γ-lithium orthoarsenate (space group Pnma, no. 62) (-1.5% isotropic strain within the (001) plane) was studied in SevenNet-0+D3(BJ) (machine-learned potential), where its E_strained − E_unstrained equals 1.992 meV atom⁻¹ and its mean in-plane stress (negative in compression) equals -2.003 GPa.
rhombohedral Y2NP (space group R-3m, no. 166) (uniaxial [1-100] strain of -1.6%) was studied in PET-OMAD-S (machine-learned potential), where its E_strained − E_unstrained equals 2.285 meV atom⁻¹ and its uniaxial normal stress (compression negative) equals -2.565 GPa.
Within bond-order (force field), rhombohedral ordered CdSe0.5Te0.5 (space group R3m, no. 160) (-2.4% isotropic strain within the (0001) plane) is found to have an E_strained − E_unstrained of 7.732 meV atom⁻¹ and a mean in-plane stress (negative in compression) of -1.804 GPa.
Within SevenNet-0 (machine-learned potential), orthorhombic WRe7 (space group Pmmm, no. 47) (uniaxial [100] strain of -1.5%) is found to have an E_strained − E_unstrained of 1.229 meV atom⁻¹ and a uniaxial normal stress (compression negative) of -1.787 GPa.
RuCo2Ni2Si10 (space group I4mm) (-2.25% biaxial strain in the (001) plane) was studied in SevenNet-0 (machine-learned potential), where its E_strained − E_unstrained equals 2.571 meV atom⁻¹ and its mean in-plane stress (negative in compression) equals -1.547 GPa.
orthorhombic In7P3Sb4 (space group Imm2, no. 44) (uniaxial [100] strain of +1%, laterally clamped) was studied in PBE, where its E_strained − E_unstrained equals 0.736 meV atom⁻¹ and its uniaxial normal stress (compression negative) equals 0.761 GPa.
monoclinic zinc metasilicate (ZnSiO3) (space group C2/m, no. 12) (uniaxial [010] strain of +1%) was studied in PBE, where its E_strained − E_unstrained equals 0.829 meV atom⁻¹ and its uniaxial normal stress (compression negative) equals 2.691 GPa.
Within MACE-MPA-0 (machine-learned potential), tetragonal Fe2Co3Ni3 (space group P-4m2, no. 115) ((001) plane strained biaxially by -2.4%, remaining dimensions unchanged) is found to have an E_strained − E_unstrained of 16.46 meV atom⁻¹ and a mean in-plane stress (negative in compression) of -10.69 GPa.